r²SCAN gives an O atom (bonded to 4 In; 2.82 Å from the defect) at interstitial H (charge -1; as H on metal; nearest metals In at 1.8 Å, In at 1.9 Å, In at 3.2 Å, In at 3.3 Å and In at 3.4 Å) in amorphous In2O3 (remark: such values missed their lab check; a learned potential made the glass; usually not the lowest form at this charge; includes a lasting rearrangement of the glass) a nuclear quadrupole coupling constant C_Q of ¹⁷O of 3.78 MHz and an EFG tensor asymmetry of 0.55.

r²SCAN predicts that an O atom (bonded to 1 In, 1 Ga and 2 Zn; 3.93 Å from the defect) at an O vacancy (charge +2; the missing O was bonded to 2 In, 1 Ga and 1 Zn; nearest metals Ga at 2.1 Å, In at 2.4 Å, In at 2.5 Å, Zn at 2.7 Å and In at 3.0 Å) in a-In–Ga–Zn–O with cation ratio In:Ga:Zn = 4:2:3 (remark: such values missed their lab check; a learned potential made the glass) has a nuclear quadrupole coupling constant C_Q of ¹⁷O of 1.34 MHz and an EFG tensor asymmetry of 0.36.

LAK on r²SCAN geometries gives an O atom (bonded to 2 Ga and 1 Zn; 2.63 Å from the defect) at interstitial H (charge -1; as H on metal; nearest metals Zn at 1.6 Å, Zn at 1.7 Å, Zn at 3.0 Å, Ga at 3.1 Å and Zn at 3.2 Å) in amorphous-phase InGaZnO4 (remark: such values missed their lab check; a learned potential made the glass; usually not the lowest form at this charge) a nuclear quadrupole coupling constant C_Q of ¹⁷O of 5.45 MHz.

r²SCAN gives an O atom (bonded to 3 In at 2.08 to 2.15 Å) in a-In–Ga–Zn–O with cation ratio In:Ga:Zn = 10:1:1 (quenched sample no. 1, free of defects) (remark: such values missed their lab check; a learned potential made the glass) a nuclear quadrupole coupling constant C_Q of ¹⁷O of 3.49 MHz and an EFG tensor asymmetry of 0.27.

LAK on r²SCAN geometries predicts that an O atom (bonded to 2 In, 1 Ga and 1 Zn at 1.89 to 2.29 Å) in amorphous In-Ga-Zn oxide (In:Ga:Zn = 3:1:1) (defect-free, quenched sample 4) (remark: such values missed their lab check; a learned potential made the glass) has a nuclear quadrupole coupling constant C_Q of ¹⁷O of 2.29 MHz.

HSE06 on r²SCAN geometries gives an O atom (bonded to 3 Ga; 3.17 Å from the defect) at an O vacancy (charge +2; the missing O was bonded to 3 Ga; nearest metals Ga at 1.7 Å, Ga at 2.0 Å, Ga at 2.0 Å, Ga at 3.0 Å and Ga at 3.5 Å) in amorphous-phase Ga2O3 (remark: such values missed their lab check; a learned potential made the glass; includes a lasting rearrangement of the glass) a nuclear quadrupole coupling constant C_Q of ¹⁷O of 5.04 MHz.

HSE06 on r²SCAN geometries gives an O atom (bonded to 4 Zn; 2.22 Å from the defect) at an O vacancy holding one H (charge +1; as H on metal; the missing O was bonded to 4 Zn; nearest metals Zn at 1.9 Å, Zn at 2.0 Å, Zn at 2.0 Å, Zn at 2.8 Å and Zn at 3.1 Å) in In-Zn-O in the amorphous phase (In:Zn at. ratio 1:5) (remark: such values missed their lab check; a learned potential made the glass) a nuclear quadrupole coupling constant C_Q of ¹⁷O of -2.22 MHz.

LAK on r²SCAN geometries gives an O atom (bonded to 2 In and 2 Zn; 3.50 Å from the defect) at an O vacancy (charge +2; the missing O was bonded to 1 In and 3 Zn; nearest metals Zn at 1.8 Å, Zn at 2.4 Å, Zn at 2.5 Å, Zn at 2.9 Å and In at 3.2 Å) in a-In–Ga–Zn–O with cation ratio In:Ga:Zn = 5:1:6 (remark: such values missed their lab check; a learned potential made the glass) a nuclear quadrupole coupling constant C_Q of ¹⁷O of 3.09 MHz.

r²SCAN predicts that an O atom (neighbours Zn at 1.97 Å (which has 4 O), Zn at 1.99 Å (4 O), Ga at 2.06 Å (5 O), Zn at 2.11 Å (5 O); 2.62 Å from the defect) at an O vacancy (charge +2; the missing O was bonded to 4 Zn; nearest metals Zn at 2.2 Å, Zn at 2.6 Å, Zn at 3.0 Å, Ga at 3.1 Å and Zn at 3.2 Å) in Ga-Zn-O in the amorphous phase (Ga:Zn at. ratio 1:2) (remark: such values missed their lab check; a learned potential made the glass; the sign means little, as η is near 1) has a nuclear quadrupole coupling constant C_Q of ¹⁷O of 2.40 MHz and an EFG tensor asymmetry of 0.95.

HSE06 on r²SCAN geometries predicts that an O atom (bonded to 2 Ga and 1 Zn at 1.82 to 1.97 Å) (the higher in coupling of 2 such) in amorphous In-Ga-Zn oxide (In:Ga:Zn = 1:3:2) (defect-free, quenched sample 5) (remark: such values missed their lab check; a learned potential made the glass) has a nuclear quadrupole coupling constant C_Q of ¹⁷O of 6.17 MHz.

HSE06 on r²SCAN geometries gives an O atom (bonded to 2 In and 1 Ga; 3.11 Å from the defect) at an O vacancy holding one H (charge -1; as H on metal; the missing O was bonded to 2 In and 1 Ga; nearest metals Ga at 1.7 Å, In at 2.3 Å, In at 2.4 Å, Ga at 3.1 Å and In at 3.2 Å) in amorphous In-Ga oxide (In:Ga = 1:1) (remark: such values missed their lab check; a learned potential made the glass; metals trap two of the electrons, and in HSE06 such forms are almost never as stable as charge +1) a nuclear quadrupole coupling constant C_Q of ¹⁷O of 5.33 MHz.

r²SCAN predicts that an O atom (bonded to 3 In and 1 Ga; 2.80 Å from the defect) at an O vacancy holding one H (charge -1; as H on metal; the missing O was bonded to 1 In and 2 Ga; nearest metals Ga at 1.7 Å, Ga at 1.9 Å, In at 2.0 Å, In at 3.2 Å and Ga at 3.2 Å) in In-Ga-O in the amorphous phase (In:Ga at. ratio 3:1) (remark: such values missed their lab check; a learned potential made the glass; it may ionize in a larger cell; metals trap two of the electrons, and in HSE06 such forms are almost never as stable as charge +1) has a nuclear quadrupole coupling constant C_Q of ¹⁷O of -1.49 MHz and an EFG tensor asymmetry of 0.50.

HSE06 on r²SCAN geometries gives an O atom (bonded to 3 In and 1 Zn; 3.66 Å from the defect) at interstitial H (charge -1; as a hydroxyl; nearest metals In at 2.3 Å, In at 2.7 Å, Zn at 2.8 Å, In at 2.8 Å and Zn at 3.0 Å) in In-Zn-O in the amorphous phase (In:Zn at. ratio 1:1) (remark: such values missed their lab check; a learned potential made the glass; it may ionize in a larger cell; metals trap two of the electrons, and in HSE06 such forms are almost never as stable as charge +1; includes a lasting rearrangement of the glass) a nuclear quadrupole coupling constant C_Q of ¹⁷O of 2.54 MHz.

r²SCAN predicts that an O atom (bonded to 3 In at 2.05 to 2.19 Å) in a-In–Ga–Zn–O with cation ratio In:Ga:Zn = 3:1:2 (quenched sample no. 1, free of defects) (remark: such values missed their lab check; a learned potential made the glass) has a nuclear quadrupole coupling constant C_Q of ¹⁷O of 6.13 MHz and an EFG tensor asymmetry of 0.50.

LAK on r²SCAN geometries gives an O atom (bonded to 1 In and 2 Ga; 3.61 Å from the defect) at an O vacancy holding two H (charge +2; as one H on metal and a hydroxyl; the missing O was bonded to 3 Ga; nearest metals Ga at 1.8 Å, Ga at 2.4 Å, Ga at 2.8 Å, Ga at 2.9 Å and Ga at 3.1 Å) in a-In–Ga–Zn–O with cation ratio In:Ga:Zn = 1:4:1 (remark: such values missed their lab check; a learned potential made the glass) a nuclear quadrupole coupling constant C_Q of ¹⁷O of 3.93 MHz.

LAK on r²SCAN geometries predicts that an O atom (bonded to 2 In and 1 Ga; to 2 In and 2 Ga without the defect; 3.13 Å from the defect) at an O vacancy (charge +2; the missing O was bonded to 4 Ga; nearest metals Ga at 2.2 Å, Ga at 2.2 Å, Ga at 2.5 Å, Ga at 2.7 Å and Ga at 3.5 Å) in In-Ga-O in the amorphous phase (In:Ga at. ratio 1:5) (remark: such values missed their lab check; a learned potential made the glass) has a nuclear quadrupole coupling constant C_Q of ¹⁷O of 5.19 MHz.

r²SCAN predicts that an O atom (bonded to 1 In and 3 Zn; 3.43 Å from the defect) at an O vacancy (charge +2; the missing O was bonded to 2 In and 1 Ga; nearest metals In at 2.2 Å, Ga at 2.5 Å, In at 2.5 Å, Zn at 3.4 Å and In at 3.9 Å) in a-In–Ga–Zn–O with cation ratio In:Ga:Zn = 1:1:2 (remark: such values missed their lab check; a learned potential made the glass; includes a lasting rearrangement of the glass) has a nuclear quadrupole coupling constant C_Q of ¹⁷O of -2.84 MHz and an EFG tensor asymmetry of 0.32.

HSE06 on r²SCAN geometries gives an O atom (bonded to 1 In and 3 Zn at 1.94 to 2.13 Å) in a-In–Ga–Zn–O with cation ratio In:Ga:Zn = 1:1:4 (quenched sample no. 2, free of defects) (remark: such values missed their lab check; a learned potential made the glass) a nuclear quadrupole coupling constant C_Q of ¹⁷O of -2.66 MHz.

HSE06 on r²SCAN geometries gives an O atom (bonded to 2 In and 1 Ga; 2.77 Å from the defect) at interstitial H (charge +1; as a hydroxyl; nearest metals Ga at 2.3 Å, In at 2.5 Å, In at 2.5 Å, Ga at 2.7 Å and Ga at 2.9 Å) in In-Ga-O in the amorphous phase (In:Ga at. ratio 1:2) (remark: such values missed their lab check; a learned potential made the glass) a nuclear quadrupole coupling constant C_Q of ¹⁷O of 6.07 MHz.